Compound, Case, Functional, Remark, Length of the O-Ta bond to the substrate [Å], Vertical distance above the highest heavy atom of the adsorbate-free surface [Å]
adsorbate-free cubic-phase TaN(100) with structural distortion, "O atom (bonded to 2 Ta of the surface) of adsorbed atomic O, at a coverage of 0.65/nm²", r2SCAN+rVV10, "the thin slab distorts; the surface is metastable, as it has a lower form; a lower magnetic state wasn't used; a bond of the surface opens", 1.94, 1.4